Computed values

compound; symmetry; system; functional; remark; result; lab value
Ru (ruthenium metal); -; (112̄0) facet, 8.2 Å thin film; PET-MAD-S 1.6 (machine-learned potential); -; surface formation energy 3.49 J m-2; -
Ga4AlP5; R3m; -; r²SCAN; -; harmonic average of the effective mass of holes over crystal directions 0.254 m0; -
orthorhombic In₂Ga₂P₃As; Pmm2; -; GGA-PBE; -; E_form -0.30 eV per atom; -
hexagonal La2O2S; P-3m1; Y substituting for La, 1 in 12; GGA-PBEsol; -; "a 4.000 Å; unit cell dimension c 6.854 Å; mean dopant–neighbour distance over the 4 closest atoms 2.274 Å; change in average atomic volume -1.403 %"; -
HfN; P63/mmc; -; rVV10; -; electronic DOS in a window of about ±0.2 eV centered on the Fermi energy 0.263 states/eV per atom; -
monoclinic Si₂GeN₄; P2₁/m; -; GGA-PBE; -; calculated band gap Eg 3.46 eV; -
half-Heusler YNiBi; -; (110) facet, 9.0 Å thin film; HSE; -; E_vac − E_CBM 3.20 eV; -
V2AlO4; I41/amd; neutral V vacancy, 28-atom cell, from the pure elements; r²SCAN; doubtful: it includes the strain energy of another functional's geometry; defect formation energy 2.86 eV; -
orthorhombic ordered Cd₀.₅Hg₀.₅S; Pmn2₁; (110) facet, 14.6 Å thin film; PBE+D3(BJ); -; ionization energy 5.70 eV; -
hexagonal HfSi (hafnium monosilicide); P6₃/mmc; (101̄0) facet, 13.0 Å thin film; GGA-PBE; -; "mean nearest-neighbour (NN) spacing 2.684 Å; vertical distance between the film's topmost and bottommost nuclei 11.62 Å; minimum interatomic distance 2.660 Å"; -
PtPdGe2; Pmn21; (010) surface, 11.4 Å film; GGA-PBEsol; -; electronic DOS in a window of about ±0.2 eV centered on the Fermi energy 0.320 states/eV per atom; -
Cs2Se3; Cmc21; (100) surface, 8.1 Å film; GGA-PBEsol; -; E_vac − E_CBM 3.29 eV; -
β-PdCu; -; (110) facet, 14.7 Å thin film; GGA-PBE; doubtful; electronic DOS in a window of about ±0.2 eV centered on the Fermi energy 0.649 states/eV per atom; -
monoclinic InAl₂AsBi₂; Cm; (010) facet, 6.7 Å thin film; r²SCAN; -; ionization energy 4.72 eV; -
trigonal indium gallium aluminum nitride In₃GaAl₂N₆; P3m1; Si_N (next to 3 Al and 1 In), 1 out of 18; GGA-PBE; -; "a 3.413 Å; unit cell dimension c 16.72 Å; mean dopant–neighbour distance over the 4 closest atoms 2.451 Å; change in average atomic volume 4.305 %"; -
trigonal Cd₂Zn₂S₃Se; P3m1; -; GGA-PBE; -; "a 4.047 Å; unit cell dimension c 13.45 Å"; -
orthorhombic ordered Ge₀.₅Si₀.₅O₂; Cmmm; (010) facet, 12.3 Å thin film; PBE0@PBE; -; calculated band gap Eg 4.99 eV; -
ferroelectric orthorhombic zirconium dioxide; -; V_O⁰ (4-fold site), 24-site supercell; GGA-PBE; -; "calculated largest spacing between adjacent energy levels near the Fermi level 2.263 eV; calculated electronic gap between occupied and empty levels 1.064 eV"; undoped ZrO2 (phase not stated): band gap 5.8 eV
monoclinic HfTiWVO₈; Pm; -; MACE-MPA-0 (machine-learned potential); -; "Hill-averaged shear modulus GH 20.47 GPa; modulus of elasticity (Hill average) 57.77 GPa; maximum zone-centre vibrational frequency of the computational cell 929.2 1/cm; isotropic Poisson ratio (VRH) 0.411; longitudinal sound velocity vl (polycrystalline) 5.646 km/s; transverse elastic wave velocity in the polycrystal 2.195 km/s"; -
Zr2NbCN2; Imm2; (010) surface, 6.8 Å film; GGA-PBEsol; -; work function φ 2.87 eV; -
PbGe5; C2/m; (001) surface, 9.8 Å film; GGA-PBE; -; calculated band gap Eg 0.00 eV; -
intermetallic CoCuAl; -; (100)-oriented film, ~7 Å thick, outermost Al replaced by Sn; GGA-PBEsol; -; calculated band gap Eg 0.00 eV; -
tetragonal Ti₂CO₂; I4̄m2; two-dimensional structure, number of layers: 2; LDA; -; E_vac − E_CBM 6.11 eV; -
orthorhombic tungsten tin oxide WSnO₄; Cmmm; (100) facet, 13.6 Å thin film; PET-OMat-S (machine-learned potential); -; surface formation energy 1.71 J m-2; -
monoclinic Ga₂AlBAs₄; Pm; -; PET-MAD-S 1.6 (machine-learned potential); -; "Hill-averaged shear modulus GH 53.50 GPa; modulus of elasticity (Hill average) 130.2 GPa; maximum zone-centre vibrational frequency of the computational cell 578.8 1/cm; energy of mixing ΔE_mix (reference states: GaAlAs₂ and GaBAs₂, both in space group Pmn21) 48.60 meV per atom"; -
TiSi (titanium monosilicide); -; (100)-oriented film, ~10 Å thick, outermost Si replaced by Al; WC; -; work function φ 3.01 eV; -
triclinic In₄YGaAl₆N₁₂; P1; Ga_In⁰ (site 1 of 4), 24-atom supercell, elemental reference states; PET-OMat-S (machine-learned potential); -; defect formation energy -0.93 eV; -
rhombohedral tungsten titanium carbide WTiC₂; R3̄m; (101̄0) facet, 4.4 Å thin film; r²SCAN; doubtful: it includes the strain energy of another functional's geometry; surface formation energy 3.58 J m-2; -
orthorhombic intermetallic Fe₅Ni; Cmmm; -; GGA-PBE; -; E_form 0.00 eV per atom; -
FeCoAs2; Pmn21; (010) surface, 5.2 Å film; GGA-PBEsol; doubtful; surface formation energy 1.89 J m-2; -
monoclinic ordered Sb₂Se₀.₅Te₂.₅; C2/m; two-dimensional structure, 1 ML; LAK; doubtful: it includes the strain energy of another functional's geometry; E_form -0.03 eV per atom; -
trigonal VNbCN; P3m1; -; SevenNet-0 (machine-learned potential); -; V/N 10.4 Å3/atom; -